DFT results

Calculations on Ti2FeIr2CoAl2 [P-4m2] with MACE-MPA-0 (machine-learned potential) (remark: without LO-TO splitting) yield a highest Γ-point phonon frequency of 345 cm-1.

With DFT (PBEsol), we obtain for orthorhombic ordered In₀.₄Al₀.₆P₀.₂As₀.₈ [#44] ((001)-plane biaxial strain: +1%) (remark: without LO-TO splitting) a highest Γ-point phonon frequency of 385 cm-1.

With PET-MAD-S 1.6 (machine-learned potential), we obtain for orthorhombic SnYLa₂Sb [#26] (remark: without LO-TO splitting) a highest Γ-point phonon frequency of 135 cm-1.

With PET-OMat-S (machine-learned potential), we obtain for trigonal GaNiInF₆ [#149] (remark: without LO-TO splitting) a highest Γ-point phonon frequency of 474 cm-1.

With r2SCAN meta-GGA, we obtain for orthorhombic BiCN₂F [#63] (remark: without LO-TO splitting) a highest Γ-point phonon frequency of 2047 cm-1.

Calculations on monoclinic NiAuS₂ [#13] with r2SCAN meta-GGA (remark: without LO-TO splitting) yield a highest Γ-point phonon frequency of 386 cm-1.

With Stillinger-Weber (force field), we obtain for hexagonal Hg₃S₂Te [#186] (remark: without LO-TO splitting) a highest Γ-point phonon frequency of 338 cm-1.

With SOGGA11, we obtain for rock salt yttrium monosulfide [#225] (remark: without LO-TO splitting) a highest Γ-point phonon frequency of 291 cm-1.

With optB88-vdW, we obtain for cubic PbRhTiLi [#216] (remark: without LO-TO splitting) a highest Γ-point phonon frequency of 363 cm-1.

With SevenNet-l3i5 (machine-learned potential), we obtain for orthorhombic Rh₅Pd₃Ta [#44] (remark: without LO-TO splitting) a highest Γ-point phonon frequency of 190 cm-1.

With DFT (PBEsol), we obtain for monoclinic CaAs₄ [#14] (remark: without LO-TO splitting) a highest Γ-point phonon frequency of 272 cm-1.

Calculations on rhombohedral AsCl₃ (arsenic trichloride) [#148] (at 1.5 GPa) with rev-vdW-DF2 (remark: without LO-TO splitting) yield a highest Γ-point phonon frequency of 357 cm-1.